First-principles data

## clean Co(0001), reaction MoO2Cl2 → MoOCl2* + O* at a full inhibitor layer of butylphosphonic acid (bound by BuPO3H2 → PC4H10O3* + ½ H2; 5.4 per nm²), less one molecule per cell,, lateral cell area: 1.47 nm²
r2SCAN+rVV10 results
remark: not checked against measurements; from a constrained structure, not a true saddle; the inhibitors move aside, over an unknown barrier; the top may be a constrained point on the way into the layer
transition-state energy (relative to the separated reactants): -0.09 eV
shift of the transition-state energy by the inhibitor (inhibited less uninhibited surface, each at its best site): 1.92 eV

## clean Cu(111), reaction HfCp(NMe2)3 → C11H22HfN3* + H* (by C-H scission; HfCp(NMe2)3 = (cyclopentadienyl)tris(dimethylamido)hafnium) at a full inhibitor layer of (dimethylamino)dimethyl(octyl)silane (bound by SiMe2(nOct)(NMe2) → SiC12H28N* + ½ H2; 1.3 per nm²), lateral cell area: 1.48 nm²
r2SCAN+rVV10 results
remark: not checked against measurements; the inhibitors move aside, over an unknown barrier
transition-state energy (relative to the separated reactants): 0.67 eV
activation barrier (from the adsorbed state): 1.44 eV
shift of the transition-state energy by the inhibitor (inhibited less uninhibited surface, each at its best site): 1.32 eV

## clean Mo(110), reaction [C4H9S]* + Ta(NtBu)(NMe2)3 → NMe2* + [C4H9S]Ta(NtBu)(NMe2)2 (Ta(NtBu)(NMe2)3 = (tert-butylimido)tris(dimethylamido)tantalum) at a full inhibitor layer of butanethiol (bound by BuSH → C4H9S* + ½ H2; 5.9 per nm²), lateral cell area: 1.54 nm²
r2SCAN+rVV10 results
remark: not checked against measurements; a surface atom is drawn up, over an unknown barrier; an inhibitor lifts off the surface, over an unknown barrier; from a constrained structure, not a true saddle
transition-state energy (relative to the separated reactants): 8.14 eV
activation barrier (from the adsorbed state): 8.80 eV

## amorphous MoO3 surface bearing 4.1 OH groups per square nanometer, a model of the native oxide on Mo metal, reaction Ru(tmm)(CO)3 → Ru(tmm)(CO)2* + CO (Ru(tmm)(CO)3 = tricarbonyl(trimethylenemethane)ruthenium) at a full inhibitor layer of ethanol (bound by EtOH + OH* → C2H5O* + H2O; 3.4 per nm²), less one molecule per cell,, lateral cell area: 1.46 nm²
optB88-vdW//r2SCAN+rVV10 results
remark: not checked against measurements; from a constrained structure, not a true saddle; one patch of a glass that a learned potential made
transition-state energy (relative to the separated reactants): 0.59 eV
activation barrier (from the adsorbed state): 1.50 eV
shift of the transition-state energy by the inhibitor (inhibited less uninhibited surface, each at its best site): 0.11 eV

## clean TiN (100) facet, reaction [C8H17S]* + Mo(CO)6 → [C8H17S]Mo(CO)5* + CO at a full inhibitor layer of 1-octanethiol (bound by OctSH → C8H17S* + ½ H2; 5.6 per nm²), lateral cell area: 1.78 nm²
optB88-vdW//r2SCAN+rVV10 results
remark: not checked against measurements; from a constrained structure, not a true saddle
transition-state energy (relative to the separated reactants): 9.40 eV
activation barrier (from the adsorbed state): 9.82 eV

## clean amorphous Al2O3, reaction Ru(tmm)(CO)3 → Ru(tmm)(CO)2* + CO (Ru(tmm)(CO)3 = tricarbonyl(trimethylenemethane)ruthenium) at a full inhibitor layer of (dimethylamino)trimethylsilane (bound by SiMe3(NMe2) → SiC4H12N* + CH3*; 0.9 per nm²), lateral cell area: 1.11 nm²
optB88-vdW//r2SCAN+rVV10 results
remark: not checked against measurements; an unconfirmed saddle; one patch of a glass that a learned potential made
transition-state energy (relative to the separated reactants): 0.37 eV
activation barrier (from the adsorbed state): 1.47 eV
shift of the transition-state energy by the inhibitor (inhibited less uninhibited surface, each at its best site): 0.50 eV

## amorphous SiO2 with 4.1 OH per nm², reaction O-H* + CoCp(CO)2 → O-Co(CO)2* + CpH (CoCp(CO)2 = dicarbonyl(cyclopentadienyl)cobalt) at a full inhibitor layer of acetic acid (bound by AcOH + OH* → C2H3O2* + H2O; 3.4 per nm²), less one molecule per cell,, 1.45 nm² cell
HSE06-D3(BJ)//r2SCAN+rVV10 results
remark: not checked against measurements; one patch of a glass that a learned potential made; the slab has a lower form
transition-state energy (relative to the separated reactants): 1.64 eV
activation barrier (from the adsorbed state): 2.32 eV
shift of the transition-state energy by the inhibitor (inhibited less uninhibited surface, each at its best site): 0.60 eV
reaction energy (from the separated reactants to the adsorbed products): 0.81 eV
reaction energy (from the separated reactants to the separated products): 1.25 eV

## clean Ru(0001), reaction Hf(MeCp)2Me2 → C14H19Hf* + H* (by C-H scission; Hf(MeCp)2Me2 = dimethylbis(methylcyclopentadienyl)hafnium) at a full inhibitor layer of butanethiol (bound by BuSH → C4H9S* + ½ H2; 5.7 per nm²), less one molecule per cell,, lateral cell area: 1.57 nm²
optB88-vdW//r2SCAN+rVV10 results
remark: not checked against measurements
transition-state energy (relative to the separated reactants): 1.24 eV
activation barrier (from the adsorbed state): 2.18 eV
shift of the transition-state energy by the inhibitor (inhibited less uninhibited surface, each at its best site): 2.91 eV
reaction energy (from the separated reactants to the adsorbed products): 0.52 eV

## amorphous WO3 with 4.1 OH per nm² (a model of tungsten's native oxide), reaction [C4H9O3P]H* + HfCl4 → [C4H9O3P]HfCl3* + HCl at a full inhibitor layer of butylphosphonic acid (bound by BuPO3H2 + OH* → PC4H10O3* + H2O; 1.4 per nm²), less one molecule per cell,, 1.46 nm² cell
optB88-vdW//r2SCAN+rVV10 results
remark: not checked against measurements; one patch of a glass that a learned potential made
transition-state energy (relative to the separated reactants): -0.83 eV
activation barrier (from the adsorbed state): 0.31 eV
reaction energy (from the separated reactants to the adsorbed products): -1.03 eV
reaction energy (from the separated reactants to the separated products): -0.63 eV

## amorphous HfO2 with 6.7 OH per nm², reaction [C8H11O2Si]* + HfCp(NMe2)3 → NMe2* + [C8H11O2Si]Hf(C5H5)(NMe2)2* (HfCp(NMe2)3 = (cyclopentadienyl)tris(dimethylamido)hafnium) at a full inhibitor layer of trimethoxy(phenyl)silane (bound by SiPh(OMe)3 + H* → SiC8H11O2* + CH4O; 2.5 per nm²), 1.19 nm² cell
optB88-vdW//r2SCAN+rVV10 results
remark: not checked against measurements; from a constrained structure, not a true saddle; one patch of a glass that a learned potential made
transition-state energy (relative to the separated reactants): 3.05 eV
activation barrier (from the adsorbed state): 4.12 eV

## clean W(110), reaction Hf(NMe2)4 → Hf(NMe2)3* + NMe2* (Hf(NMe2)4 = tetrakis(dimethylamido)hafnium) at a full inhibitor layer of octylphosphonic acid (bound by OctPO3H2 → PC8H18O3* + ½ H2; 5.4 per nm²), lateral cell area: 1.48 nm²
optB88-vdW//r2SCAN+rVV10 results
remark: not checked against measurements; a surface atom is drawn up, over an unknown barrier; from a constrained structure, not a true saddle; its electronic state is in doubt; the inhibitors move aside, over an unknown barrier
transition-state energy (relative to the separated reactants): 14.66 eV
activation barrier (from the adsorbed state): 15.49 eV
shift of the transition-state energy by the inhibitor (inhibited less uninhibited surface, each at its best site): 17.62 eV

## Ge(100)-2×1:H, with a single H on every dimer atom, reaction Ge-H* + RuO4 → Ge-(RuO4·H)*, lateral cell area: 1.28 nm²
rev-vdW-DF2//r2SCAN+rVV10 results
remark: r2SCAN+rVV10 missed its lab check on barriers; a lower path may exist; the path was followed in a higher electronic state
transition-state energy (relative to the separated reactants): -0.38 eV

## pristine W-terminated WC(0001) surface, reaction [C6H5N]H* + Hf(NMe2)4 → [C6H5N]Hf(NMe2)3* + HNMe2 (Hf(NMe2)4 = tetrakis(dimethylamido)hafnium) at a full inhibitor layer of aniline (bound by aniline → C6H6N* + ½ H2; 3.4 per nm²), lateral cell area: 0.88 nm²
r2SCAN+rVV10 results
remark: not checked against measurements; the layer has a lower form
transition-state energy (relative to the separated reactants): -0.49 eV
reaction energy (from the separated reactants to the adsorbed products): -1.47 eV
reaction energy (from the separated reactants to the separated products): -0.75 eV

## non-crystalline RuO2 skin on Ru(0001) carrying 3.8 OH groups per nm² (native oxide of ruthenium, modelled), reaction Ru(EtCp)2 → C14H17Ru* + H* (by C-H scission, and then H2O leaves to the gas; Ru(EtCp)2 = bis(ethylcyclopentadienyl)ruthenium) at a full inhibitor layer of pyridine (bound by pyridine → pyridine*; 1.9 per nm²), lateral cell area: 1.57 nm²
r2SCAN+rVV10 results
remark: not checked against measurements; one patch of a glass that a learned potential made; the reference layer relaxed to a lower form
transition-state energy (relative to the separated reactants): -0.10 eV
activation barrier (from the adsorbed state): 1.07 eV
shift of the transition-state energy by the inhibitor (inhibited less uninhibited surface, each at its best site): 0.32 eV
reaction energy (from the separated reactants to the adsorbed products): -0.69 eV
reaction energy (from the separated reactants to the separated products): 0.24 eV

## amorphous Si3N4, surface groups: 4.3 NH2/nm² + 4.3 NH/nm², reaction Ru(tmm)(CO)3 → Ru(tmm)(CO)2* + CO (Ru(tmm)(CO)3 = tricarbonyl(trimethylenemethane)ruthenium) at a full inhibitor layer of 1,2-ethanedithiol (bound by ethanedithiol + NH2* → C2H5S2* + NH3; 3.4 per nm²), lateral cell area: 1.16 nm²
r2SCAN+rVV10 results
remark: not checked against measurements; its edge-sharing tetrahedra may be unusually reactive; one patch of a glass that a learned potential made; the reference layer relaxed to a lower form; the slab has a lower form
transition-state energy (relative to the separated reactants): 1.89 eV
shift of the transition-state energy by the inhibitor (inhibited less uninhibited surface, each at its best site): 0.97 eV
reaction energy (from the separated reactants to the adsorbed products): 1.82 eV
reaction energy (from the separated reactants to the separated products): 1.77 eV